First-principles data

DFT-r2SCAN gives SrLa2Ta2N6 (I4/mmm) a shear modulus G of 78.5 GPa, an E of 199 GPa, a Poisson ratio of 0.26, a theoretical density of 7.95 g/cm^3, an incompressibility K of 138 GPa and a universal anisotropy index A^U of 0.59. DFT-r2SCAN gives Sr2Ag7Al3 (P2/m) a shear modulus G of 32.5 GPa, an E of 84.6 GPa, a Poisson ratio of 0.30, a theoretical density of 6.71 g/cm^3, an incompressibility K of 70.7 GPa and a universal anisotropy index A^U of 0.10. DFT-r2SCAN gives intermetallic MgIr₂Zn₆ (#166) a shear modulus G of 65.0 GPa, an E of 170 GPa, a Poisson ratio of 0.31, a theoretical density of 10.6 g/cm^3, an incompressibility K of 148 GPa and a universal anisotropy index A^U of 0.44. DFT-r2SCAN predicts that intermetallic Sr₂Cu₂Sn (#71) has a shear modulus G of 25.4 GPa, an E of 64.8 GPa, a Poisson ratio of 0.27, a theoretical density of 5.62 g/cm^3, an incompressibility K of 47.6 GPa and a universal anisotropy index A^U of 0.31. DFT-r2SCAN gives AgCu₂PS₄ (#121) a shear modulus G of 25.6 GPa, an E of 69.2 GPa, a Poisson ratio of 0.35, a theoretical density of 4.44 g/cm^3, an incompressibility K of 78.1 GPa and a universal anisotropy index A^U of 0.69. DFT-r2SCAN gives kieserite-type ZnSeO₄·H₂O a shear modulus G of 24.2 GPa, an E of 63.3 GPa, a Poisson ratio of 0.31, a theoretical density of 3.90 g/cm^3, an incompressibility K of 49.9 GPa and a universal anisotropy index A^U of 0.96. DFT-r2SCAN gives Ta5NbW4 (P4/mmm) a shear modulus G of 61.7 GPa, an E of 170 GPa, a Poisson ratio of 0.38, a theoretical density of 16.9 g/cm^3, an incompressibility K of 238 GPa and a universal anisotropy index A^U of 0.13. r2SCAN+rVV10 predicts that C₂₂H₃₀FeO₄ (#2) has a shear modulus G of 6.4 GPa, an E of 16.2 GPa, a Poisson ratio of 0.26, a theoretical density of 1.43 g/cm^3, an incompressibility K of 11.1 GPa and a universal anisotropy index A^U of 1.3. DFT-r2SCAN gives B₂AsP (#122) a shear modulus G of 155 GPa, an E of 349 GPa, a Poisson ratio of 0.13, a theoretical density of 4.19 g/cm^3, an incompressibility K of 155 GPa and a universal anisotropy index A^U of 0.13. r2SCAN+U predicts that Sr₃Fe₂SnO₉ (strontium iron tin oxide) (#164) has a shear modulus G of 95.7 GPa, an E of 239 GPa, a Poisson ratio of 0.25, a theoretical density of 5.84 g/cm^3, an incompressibility K of 160 GPa and a universal anisotropy index A^U of 0.01. DFT-r2SCAN predicts that Ca4MgIn (C2/m) has a shear modulus G of 16.8 GPa, an E of 41.1 GPa, a Poisson ratio of 0.23, a theoretical density of 2.44 g/cm^3, an incompressibility K of 24.9 GPa and a universal anisotropy index A^U of 1.7. r2SCAN+rVV10 gives La₂CoZnSb (lanthanum cobalt zinc antimonide) (#123) a shear modulus G of 35.9 GPa, an E of 91.8 GPa, a Poisson ratio of 0.28, a theoretical density of 6.97 g/cm^3, an incompressibility K of 67.8 GPa and a universal anisotropy index A^U of 0.48. DFT-r2SCAN gives intermetallic Ca₃HfPt₄ (#123) a shear modulus G of 33.2 GPa, an E of 88.8 GPa, a Poisson ratio of 0.34, a theoretical density of 11 g/cm^3, an incompressibility K of 91.6 GPa and a universal anisotropy index A^U of 0.67. DFT-r2SCAN predicts that Sr2Ta5O9 (P4/mmm) has a shear modulus G of 120 GPa, an E of 304 GPa, a Poisson ratio of 0.26, a theoretical density of 9.86 g/cm^3, an incompressibility K of 212 GPa and a universal anisotropy index A^U of 0.43. r2SCAN+rVV10 predicts that BaMnSe₂ (barium manganese selenide) (#14) has a shear modulus G of 13.6 GPa, an E of 36.4 GPa, a Poisson ratio of 0.33, a theoretical density of 4.70 g/cm^3, an incompressibility K of 35.0 GPa and a universal anisotropy index A^U of 2.6. r2SCAN+rVV10 gives Co₂Te (cobalt telluride) (#63) a shear modulus G of 29.2 GPa, an E of 70.4 GPa, a Poisson ratio of 0.20, a theoretical density of 7.58 g/cm^3, an incompressibility K of 36.8 GPa and a universal anisotropy index A^U of 1.4.